According to optB88-vdW//rev-vdW-DF2, β-platinum diiodide (P21/c) (remark: not checked against measurements) has an enthalpy of formation at 298 K from solid Pt and I2 gas at 1 bar (harmonic approximation) of -0.430 eV atom⁻¹.
At the RPBE//rev-vdW-DF2 level, CoBr2 (P-3m1) (remark: not checked against measurements; open d shells are described poorly without a U) shows an enthalpy of formation at 298 K from solid Co and Br2 gas at 1 bar (harmonic approximation) of -0.306 eV atom⁻¹.
At the r²SCAN+rVV10//rev-vdW-DF2 level, cubic nickel monohydride (Fm-3m) (remark: not checked against measurements) shows an enthalpy of formation at 298 K from solid Ni and H2 gas at 1 bar (harmonic approximation) of -0.048 eV atom⁻¹.
According to RPBE//rev-vdW-DF2, orthorhombic W3O8 (Pbam) (remark: not checked against measurements) has an enthalpy of formation at 298 K from solid W and O2 gas at 1 bar (harmonic approximation) of -1.924 eV atom⁻¹.